Simulation summary

At the PBEsol level, a (100)-oriented surface of Pd2Ni (I4/mmm, no. 139) (d_slab = 5.4 Å) shows a workfunction of 4.95 eV.

According to evGW0@r2SCAN, Ru substituting for Si in Si2N2O (Cmc21) (12.5% Ru) has a theoretical widest gap in the density of states around E_F of 3.295 eV and a theoretical occupied-unoccupied gap of 3.295 eV.

At the r²SCAN level, the (001) surface of LaSbO4 (I41/a) (8.7 Å film) shows a conduction band minimum below the vacuum level of 3.96 eV.

At the GW (G₀W₀@r2SCAN) level, neutral antisite Mo on the W sublattice (site 1 of 2) in W2MoTe6 (P3m1, no. 156) (36-atom simulation cell) shows a theoretical widest gap in the density of states around E_F of 1.248 eV and a theoretical occupied-unoccupied gap of 1.248 eV.

According to BEEF-vdW, a film with its surfaces parallel to the (100) planes of ScAgGa (approximately 9 Å in thickness, {11-20}-oriented in the parent hexagonal frame, gold in place of the outermost silver) has a DOS near E_F (about ±0.2 eV) of 0.763 states/eV per atom.

At the PBEsol level, neutral O at an interstitial site in Ti3SiN2 (P63/mmc, no. 194) (48-atom simulation cell, with respect to the elemental phases) shows a formation enthalpy of -2.31 eV.

According to r²SCAN, a (010)-oriented surface of La2IrPd (Amm2, no. 38) (d_slab = 5.9 Å) has an average nearest-neighbor distance of 2.780 Å, a film thickness t from the outermost nuclear positions of 4.168 Å and a shortest nearest-neighbor distance of 2.470 Å.

According to HSE06, Rb2MnF5 (P4/mmm, no. 123) (remark: doubtful) has a theoretical widest gap in the density of states around E_F of 4.155 eV.